r2SCAN predicts that VMoB2 [Pmc21] has an electrons per atom (filled shells, V 3d) of 3.8, a band centre from the Fermi level (filled shells, V 3d) of -2.82 eV, an electrons per atom (filled shells, Mo 4d) of 5.2, a band centre from the Fermi level (filled shells, Mo 4d) of -3.77 eV, an electrons per atom (filled shells, B 2p) of 2.5 and a band centre from the Fermi level (filled shells, B 2p) of -5.11 eV.
r2SCAN shifted to the HSE06 gap gives CdHfO₅Si [C2/c, No. 15] a refractive index at long wavelengths of 1.85, an electronic permittivity of 3.42, a refractive index at 589 nm of 1.88, a birefringence at long wavelengths of 0.046, a birefringence at 589 nm of 0.048 and a Abbe number of 45.
r2SCAN predicts that Cl₂Cu₃O₄Sr₂ [I4/mmm, No. 139] has a gap slope with pressure of 32.5 meV/GPa, a computed gap slope with log volume of -1.41 eV, a computed least direct gap slope with log volume of -0.75 eV, a log moment slope with log volume of 0.01 and a hydrostatic bulk modulus of 43.4 GPa.
r2SCAN predicts that Ga₂InLa₅ [I4/mcm, No. 140] has a nearest neighbours (Ga–Ga) of 2.70 Å, a nearest neighbours (La–Ga) of 3.26 Å and a nearest neighbours (La–In) of 3.42 Å.